Formula; Symmetry; System; Theory; Remark; Result
Ga4TeSeS2; -; sheet, +4% biaxial strain in its plane; r²SCAN; -; "mean nearest-neighbour distance 2.466 Å; vertical distance between the top and bottom atoms 4.703 Å; shortest Ga nearest-neighbour distance 2.433 Å; longest center-to-vertex distance in the Ga coordination polyhedron 2.659 Å"
InS; -; 2D form, +3.2% uniaxial strain in its plane, at right angles to a shortest lattice vector; GGA-PBEsol; -; "mean nearest-neighbour distance 2.523 Å; vertical distance between the top and bottom atoms 5.106 Å; shortest S nearest-neighbour distance 2.523 Å; longest center-to-vertex distance in the S coordination polyhedron 2.540 Å; in-plane transverse strain -0.841 %"
cubic GeSnO4; F-43m; -; GGA-PBEsol; doubtful; mean nearest-neighbour distance 1.768 Å
monoclinic HfTiRu2O8; P2/m; +2.4% uniaxial strain along [100], other dimensions held; r²SCAN; -; "mean nearest-neighbour distance 2.000 Å; shortest Ti nearest-neighbour distance 1.993 Å; longest center-to-vertex distance in the Ti coordination polyhedron 2.019 Å"
tetragonal NaAgSc2Te2Se2; P4/mmm; +5.4% shear strain between [110] and [001]; r²SCAN; -; "mean nearest-neighbour distance 2.859 Å; shortest Sc nearest-neighbour distance 2.859 Å; longest center-to-vertex distance in the Sc coordination polyhedron 2.939 Å"
WS2; -; sheet; GGA-PBEsol; -; "mean nearest-neighbour distance 2.415 Å; vertical distance between the top and bottom atoms 3.191 Å; a-axis lattice constant 3.140 Å; average distance from the W site to its 6 nearest neighbors 2.415 Å"
orthorhombic Ta2WMoAl12; Pmmm; +1.5% shear strain between [001] and [010]; GGA-PBEsol; -; "mean nearest-neighbour distance 2.695 Å; shortest W nearest-neighbour distance 2.694 Å; longest center-to-vertex distance in the W coordination polyhedron 2.834 Å"
HgSnCl4; -; sheet; GGA-PBE; -; "mean nearest-neighbour distance 2.758 Å; vertical distance between the top and bottom atoms 3.004 Å; a-axis lattice constant 4.111 Å; unit cell dimension b 7.209 Å; average distance from the Hg site to its 6 nearest neighbors 2.742 Å"
CdCl2-type NiCl2; -; +2% biaxial strain in the (0001) plane, other dimensions held; r2SCAN+rVV10; -; "mean nearest-neighbour distance 2.408 Å; shortest Ni nearest-neighbour distance 2.408 Å; longest center-to-vertex distance in the Ni coordination polyhedron 2.408 Å"
tetragonal Pb2TiMoO6; P4/mmm; on the lattice of Ba2TiMoO6; GGA-PBEsol; -; "mean nearest-neighbour distance 2.136 Å; average distance from the Pb site to its 12 nearest neighbors 2.823 Å"
monoclinic In7AlP6Sb2; Pm; on the lattice of In7AlAs6Sb2; r²SCAN; -; "mean nearest-neighbour distance 2.604 Å; average distance from the P site to its 4 nearest neighbors 2.633 Å"
hexagonal CrTe; -; +2% biaxial strain in the (0001) plane, other dimensions held; GGA-PBE; not the ground state; "mean nearest-neighbour distance 2.866 Å; shortest Cr nearest-neighbour distance 2.866 Å; longest center-to-vertex distance in the Cr coordination polyhedron 3.001 Å"